Simulation summary

Pb2CdSnTe4 [P4mm]
functional: LDA
enthalpy of formation: -0.30 eV per atom

Y4HfZr3Sb4 [C2/m]
functional: r²SCAN+rVV10
atomic volume: 25.0 Å³/atom

Ni2In2Sb [P-3m1]
functional: WC
DOS within ~0.2 eV of EF: 0.560 states/eV per atom

Ta2CuAgAl2 [C2/m]
functional: HSEsol
atomic volume: 15.0 Å³/atom

MgZn2Se3 [P63mc]
functional: GGA-PBEsol
directionally averaged hole effective mass (harmonic mean): 0.312 m_e
Voigt–Reuss–Hill shear modulus: 21.53 GPa
Young's modulus (Voigt–Reuss–Hill average): 57.44 GPa
elastic stiffness constant C11: 88.94 GPa
elastic stiffness constant C12: 44.90 GPa

YPdCu2 [Fm-3m]
functional: SCAN+rVV10
DOS within ~0.4 eV of EF: 0.503 states/eV per atom

SbNS2F6 [C2/m], 3 GPa
functional: r²SCAN+D3(BJ)
atomic volume: 14.5 Å³/atom

Sc2SiTe [R-3m]
functional: HSE03+SOC
DOS within ~0.2 eV of EF: 0.134 states/eV per atom